{"formula": "B1 magnesium oxide", "case": "Sc_Mg", "xc": "DFT (r2SCAN)", "unpaired electrons (charge +1)": 0.0, "unpaired electrons (charge 0)": 1}